First-principles data

RPBE//rev-vdW-DF2 run on conversion of adsorbed CH2CCH and adsorbed oxygen into adsorbed CH2CC and adsorbed OH on Mo(111) finished: activation barrier with respect to the separately adsorbed reactants = 1.20 eV
rev-vdW-DF2 run on the reaction Rh(CH2CHCH2)3* + O* → Rh(CH2CHCH2)2(CH2CHCH)* + OH* on Rh(111) precovered with 10.2 O per nm², 1.57 nm² cell (remark: this method missed its lab check on clean surfaces' barriers) finished: activation barrier with respect to the separately adsorbed reactants = 1.61 eV
r2SCAN+rVV10//rev-vdW-DF2 run on reaction Ru(EtCp)(dmpd)* + H* → Ru(EtCp)* + Hdmpd* on Ru(10-11), Hdmpd: 2,4-dimethyl-1,3-pentadiene, dmpd: 2,4-dimethylpentadienyl (remark: the same calculation in rev-vdW-DF2 missed its lab check; the path may rise further; only an estimate, as no saddle converged) finished: activation barrier with respect to the separately adsorbed reactants = 0.85 eV
RPBE//rev-vdW-DF2 run on Co(TMEDA)Cl2* conversion to Co(TMEDA)Cl* by reaction with Al(C2H5)2* (by-product Al(C2H5)2Cl*) on the Al/Co-terminated CoAl(110) slab, tmeda: tetramethylethylenediamine (remark: may include the slab's own magnetism; only an estimate, as no saddle converged) finished: activation barrier with respect to the separately adsorbed reactants = 0.91 eV
r2SCAN+rVV10//rev-vdW-DF2 run on surface step NH3* + I* → NH2* + HI* on the Al/Sc-terminated (111) face of Al3Sc (remark: the same calculation in rev-vdW-DF2 missed its lab check) finished: activation barrier with respect to the separately adsorbed reactants = 1.71 eV
RPBE//rev-vdW-DF2 run on step in which adsorbed Al(CH3)2ClI and adsorbed TiI3 react to give adsorbed Ti(CH3)I3 and adsorbed Al(CH3)ClI on Al-terminated Al3Ti(110) (remark: only an estimate, as no saddle converged) finished: activation barrier with respect to the separately adsorbed reactants = 1.15 eV
optB88-vdW//rev-vdW-DF2 run on reaction Ir(C2H4)2(Cp)* + O* → Ir(cyclo[CCHCHCHCH])(C2H4)2* + OH* on Ir(111) (remark: the same calculation in rev-vdW-DF2 missed its lab check; a lower path, on which other bonds change too, may exist) finished: activation barrier with respect to the separately adsorbed reactants = 0.65 eV
rev-vdW-DF2 run on the reaction (CH3)3CNH2* + O* → CH3C(CH2)(CH3)NH2* + OH* on W(110) (remark: this method missed its lab check) finished: activation barrier with respect to the separately adsorbed reactants = 1.44 eV